{"compound": "aqueous Sc-N scission with F⁻ as the etching species (Sc(OH)2(H2O)-NHSc(OH)2(H2O) cluster for ScN)", "system": "3 additional explicit water molecules, 1 M etchant, pathway in which the metal first binds the incoming group", "method": "PBE0-D3(BJ)/SMD//B3LYP-D4", "remark": "this method missed its lab check; includes the metal's uptake of water; the metal may hold too few waters; forms with a further bridge, which can be much lower, were left out", "Gibbs free energy of the reactant complex relative to the separated reactants at 25 °C [kJ mol⁻¹]": -32.0, "ΔG‡(TS1) vs. separated reactants (Sc–F formation, 25 °C) [kJ mol⁻¹]": 5.0, "relative free energy of the product complex (PC) at 25 °C, with the sum of the isolated reactants set to zero [kJ mol⁻¹]": -118.3}
{"compound": "aqueous H2O2 with HCl oxidizing the Ge-Ge bond of the germanium model cluster GeH(OH)2-GeH3", "system": "1 mol dm⁻³ preassociated etchant, 3 further water molecules treated explicitly, oxidation in more than one elementary step", "method": "ωB97M-V/SMD//B3LYP-D4", "remark": "this method missed its lab check", "Gibbs free energy of the reactant complex relative to the separated reactants at 25 °C [kJ mol⁻¹]": 6.2, "ΔG‡(TS1) relative to separated reactants (Ge–O formation + 2 H transfers, 25 °C) [kJ mol⁻¹]": 61.7, "ΔG(INT) vs. separated reactants (adduct, 25 °C) [kJ mol⁻¹]": 28.5, "relative free energy of the product complex (PC) at 25 °C, with the sum of the isolated reactants set to zero [kJ mol⁻¹]": -373.9}